Computed values

With DFT (LDA), we obtain for neutral platinum on the magnesium site (Pt_{Mg}) in MgPt3 in I4/mmm (32 atoms/cell) a density of states within about 0.4 eV of the Fermi level of 0.792 states/eV per atom. Calculations on neutral rhodium on the gold site (Rh_{Au}) in NbRhAu in I4mm (27 atoms/cell) with hybrid DFT (HSE06) yield a density of states within about 0.4 eV of the Fermi level of 0.416 states/eV per atom. With r²SCAN+D3(BJ), we obtain for a neutral yttrium vacancy defect (Vac_{Y}) in Y2Rh3Si in R-3m (24 atoms/cell) a density of states within about 0.4 eV of the Fermi level of 0.503 states/eV per atom. With BEEF-vdW, we obtain for silicon incorporated on the carbon sublattice (Si_{C}) in Y4CTe2 in P-1 (1 out of 5) a density of states within about 0.4 eV of the Fermi level of 0.662 states/eV per atom. With DFT-PBEsol, we obtain for hafnium incorporated on the scandium sublattice (Hf_{Sc}) in Sc2Pt3Al in R-3m (Hf doping level: 12.5%) a density of states within about 0.4 eV of the Fermi level of 0.590 states/eV per atom. Calculations on ordered Sn0.5Ge0.25Si0.25 in P-3m1 with DFT-PBEsol yield a density of states within about 0.4 eV of the Fermi level of 0.267 states/eV per atom. With DFT (r2SCAN), we obtain for lead incorporated on the aluminum sublattice (Pb_{Al}) (next to 2 Al and 6 Au) in La2Au7Al3 in P2/m (1 out of 6) a density of states within about 0.4 eV of the Fermi level of 0.410 states/eV per atom. With DFT (r2SCAN), we obtain for Mn4RuCo3 in Pmmm a density of states within about 0.4 eV of the Fermi level of 0.813 states/eV per atom, a spin polarisation near the Fermi level of 61.17 % and a largest spin moment on one atom of 3.147 μB. With DFT-PBEsol, we obtain for hafnium incorporated on the tantalum sublattice (Hf_{Ta}) (next to 6 N) in Ta2Nb4CN5 in Pmm2 (1 out of 8) a density of states within about 0.4 eV of the Fermi level of 0.341 states/eV per atom. With DFT-PBEsol, we obtain for IrCo5Ni4 in P3m1 (remark: doubtful) a density of states within about 0.4 eV of the Fermi level of 1.197 states/eV per atom and a spin polarisation near the Fermi level of -48.98 %. With optB86b-vdW, we obtain for NbNiGe in Pnma a density of states within about 0.4 eV of the Fermi level of 0.625 states/eV per atom. Calculations on V2Pt9Au in P4/mmm with DFT-PBEsol yield a density of states within about 0.4 eV of the Fermi level of 0.996 states/eV per atom, a spin polarisation near the Fermi level of 23.87 % and a largest spin moment on one atom of 0.526 μB.